Calculated properties

Crystal; Symmetry; Case; Functional; Computed energy gap [eV]
In2Si2O7; P2_1/m, No. 11; on the lattice of Y2Si2O7; HSE06; 3.68
AuCd2SnBi; P3m1, No. 156; -; WC; 0.00